Simulation summary

BaFe2S3 in Cmcm, (110) surface, 6.8 Å film by DFT (PBE) (remark: doubtful) -> γ_surf 0.33 J/m^2
ordered Zr0.2Ti0.8N(001) slab in No. 87, 4.3 Å thick layer by PET-OMAD-S (machine-learned potential) -> γ_surf 1.35 J/m^2
L10 MnGa in P4/mmm, (110) surface, 9.4 Å film by DFT (PBE) (remark: doubtful: it includes the strain energy of another functional's geometry) -> γ_surf 1.37 J/m^2
Mn2CoNi(110) slab in No. 123, 6.1 Å thick layer by BLYP (remark: doubtful: it includes the strain energy of another functional's geometry) -> γ_surf 1.79 J/m^2
Al(110) slab in No. 225, 11.4 Å thick layer by DFT (PBE) (remark: doubtful: it includes the strain energy of another functional's geometry) -> γ_surf 0.98 J/m^2 [expt.: Al (Fm-3m): mean surface energy = 0.98 J/m² (solid-vapor surface)]
CdBe4Se5(100) slab in No. 119, 7.4 Å thick layer by DFT (PBEsol) -> γ_surf 0.50 J/m^2
WC-type NbN(11-20) slab, 8.9 Å thick layer by PW91 (remark: doubtful: it includes the strain energy of another functional's geometry) -> γ_surf 2.86 J/m^2
corundum-type In2O3(0001) slab in No. 167, 7.4 Å thick layer by DFT (PBEsol) (remark: doubtful: it includes the strain energy of another functional's geometry) -> γ_surf 1.03 J/m^2
ordered PbSe0.75Te0.25(100) slab in No. 12, 14.3 Å thick layer by revPBE (remark: doubtful: it includes the strain energy of another functional's geometry) -> γ_surf 0.31 J/m^2
AgAl6(100) slab in No. 12, 13.0 Å thick layer by MACE-MPA-0 (machine-learned potential) -> γ_surf 0.95 J/m^2
R-Nb2O5(110) slab, 11.0 Å thick layer by LAK (remark: doubtful: it includes the strain energy of another functional's geometry) -> γ_surf 0.71 J/m^2
ordered Sc0.5Al0.5N(10-10) slab in No. 166, 4.3 Å thick layer by DFT-LDA -> γ_surf 3.10 J/m^2
CsCl-type SmCd in Pm-3m, (110) surface, 5.4 Å film by DFT (PBEsol) -> γ_surf 0.78 J/m^2
delta-WN(11-20) slab in No. 187, 8.6 Å thick layer by DFT (PBE) -> γ_surf 1.67 J/m^2
α′-Ag3In(111) slab in No. 221, 9.8 Å thick layer by DFT (PBE) -> γ_surf 0.58 J/m^2
anti-CdCl2-type Cs2O(11-20) slab in No. 166, 8.2 Å thick layer by DFT (PBEsol) -> γ_surf 0.18 J/m^2
RuNiGe2(110) slab in No. 123, 4.3 Å thick layer by r2SCAN meta-GGA (remark: doubtful: it includes the strain energy of another functional's geometry) -> γ_surf 0.83 J/m^2
InCu3O2(100) slab in No. 3, 13.7 Å thick layer by DFT (PBEsol) (remark: doubtful: it includes the strain energy of another functional's geometry) -> γ_surf 0.60 J/m^2
NbMoN2(11-20) slab in No. 187, 5.8 Å thick layer by PET-OMAD-S (machine-learned potential) -> γ_surf 2.35 J/m^2
scheelite-type AgReO4(001) slab, 11.6 Å thick layer by SevenNet-0+D3(BJ) (machine-learned potential) -> γ_surf 0.39 J/m^2
GaAl2N3(11-20) slab in No. 164, 7.3 Å thick layer by PBEsol+D3 (remark: doubtful: it includes the strain energy of another functional's geometry) -> γ_surf 3.35 J/m^2
Ta2C in Pbcn, (001) surface, 5.4 Å film by DFT (PBEsol) -> γ_surf 3.82 J/m^2
PdTeSe(11-20) slab in No. 156, 3.9 Å thick layer by r2SCAN+rVV10 (remark: doubtful: it includes the strain energy of another functional's geometry) -> γ_surf 0.55 J/m^2
TiMoSi2 in P21/m, (010) surface, 9.9 Å film by optB88-vdW -> γ_surf 2.09 J/m^2